DFT results

crystal; symmetry; system; functional; remark; result
alpha-quartz SiO2; P3221; As on O's site, net spin 1 μB at charge 0 and 0 μB at charge -1; HISS; a lower state was found; "configuration coordinate displacement ΔQ for the 0/-1 transition 1.81 amu^½ Å; max. atomic displacement, 0/-1 0.12 Å"
monoclinic ZrO₂; -; rhodium on the zirconium site, spin state with total moment 1 μB for defect charge -4 and 0 μB for defect charge -5, metastable form of the defect at charge -4; DFT-r2SCAN; "one charge is never the lowest (negative U); it has rearranged away from the named sites"; "configuration coordinate displacement ΔQ for the -4/-5 transition 7.05 amu^½ Å; max. atomic displacement, -4/-5 0.67 Å"
4H-SiC; -; chlorine on the carbon site, hexagonal C site, spin moment 0 μB in charge state +1 and 1 μB in charge state 0; DD-r2SCAN; the spin is unsure; "configuration coordinate displacement ΔQ for the +1/0 transition 1.53 amu^½ Å; max. atomic displacement, +1/0 0.26 Å"
monoclinic HfO₂; -; osmium on the hafnium site, spin state with total moment 1 μB for defect charge -1 and 0 μB for defect charge -2; DFT-HSE06; -; "configuration coordinate displacement ΔQ for the -1/-2 transition 3.97 amu^½ Å; max. atomic displacement, -1/-2 0.20 Å"
Ga1 N1; -; lead on the gallium site, spin state with total moment 0 μB for defect charge +1 and 1 μB for defect charge 0; DFT-r2SCAN; -; "configuration coordinate displacement ΔQ for the +1/0 transition 1.08 amu^½ Å; max. atomic displacement, +1/0 0.13 Å"
β-Si₃N₄; -; rhodium on the silicon site, spin state with total moment 0 μB for defect charge +1 and 1 μB for defect charge 0; DFT-r2SCAN; -; "configuration coordinate displacement ΔQ for the +1/0 transition 1.44 amu^½ Å; max. atomic displacement, +1/0 0.11 Å"
alpha-Al₂O₃; R3̄c, no. 167; selenium on the oxygen site, spin state with total moment 1 μB for defect charge +1 and 0 μB for defect charge 0; DFT-HSE06; one charge is never the lowest (negative U); "configuration coordinate displacement ΔQ for the +1/0 transition 1.34 amu^½ Å; max. atomic displacement, +1/0 0.14 Å"
Si; -; substitutional platinum, spin state with total moment 0 μB for defect charge +2 and 1 μB for defect charge +1; DD-r2SCAN; -; "configuration coordinate displacement ΔQ for the +2/+1 transition 2.03 amu^½ Å; max. atomic displacement, +2/+1 0.11 Å"